Simulation summary

## Tl2InUI6 (R3)
r²SCAN+U results
nearest-neighbour U–I distance: 3.15 Å
nearest-neighbour In–I distance: 3.42 Å
nearest-neighbour Tl–I distance: 3.51 Å

## Ba₃Pd₄In₂ (C2/m)
DFT (r2SCAN) results
nearest-neighbour Pd–In distance: 2.71 Å
nearest-neighbour Ba–Pd distance: 3.26 Å

## MoFePt₄ (C2/m)
DFT (r2SCAN) results
nearest-neighbour spacing d(Pt–Pt): 2.69 Å
nearest-neighbour Fe–Pt distance: 2.72 Å
nearest-neighbour Mo–Pt distance: 2.73 Å

## Cs2NaMnBr6 (P-3m1)
r²SCAN+U+rVV10 results
nearest-neighbour Mn–Br distance: 2.61 Å
nearest-neighbour Na–Br distance: 2.85 Å
nearest-neighbour Cs–Br distance: 3.73 Å

## Ca2NiPt3As4 (P-4m2)
DFT (r2SCAN) results
nearest-neighbour Pt–As distance: 2.45 Å
nearest-neighbour Ni–As distance: 2.50 Å
nearest-neighbour Ca–Ni distance: 3.26 Å

## Ta2Pd9Te (P4/mmm)
DFT (r2SCAN) results
nearest-neighbour Ta–Pd distance: 2.66 Å
nearest-neighbour spacing d(Pd–Pd): 2.75 Å
nearest-neighbour Pd–Te distance: 2.80 Å

## CrTaO₄ (P2/c)
r²SCAN+U results
nearest-neighbour Ta–O distance: 1.91 Å
nearest-neighbour Cr–O distance: 1.99 Å

## Ti₂Co₂In (P4/mbm)
DFT (r2SCAN) results
nearest-neighbour Ti–Co distance: 2.54 Å
nearest-neighbour Co–In distance: 2.75 Å

## Sr₃Co₂Ni₄P₆ (Immm)
DFT (r2SCAN) results
nearest-neighbour Co–P distance: 2.21 Å
nearest-neighbour Ni–P distance: 2.23 Å
nearest-neighbour Sr–P distance: 3.19 Å

## Rb₂AgMg₂F₇ (I4/mmm)
DFT (r2SCAN) results
nearest-neighbour Mg–F distance: 1.94 Å
nearest-neighbour Ag–F distance: 2.77 Å
nearest-neighbour Rb–F distance: 2.82 Å

## LaCo₄Ga (P6̄m2)
DFT (r2SCAN) results
nearest-neighbour spacing d(Co–Co): 2.42 Å
nearest-neighbour Co–Ga distance: 2.48 Å
nearest-neighbour La–Ga distance: 3.02 Å

## Ta₂Nb₅Ga (I4/mmm)
DFT (r2SCAN) results
nearest-neighbour Ta–Nb distance: 2.83 Å
nearest-neighbour Nb–Ga distance: 2.85 Å
nearest-neighbour spacing d(Nb–Nb): 2.85 Å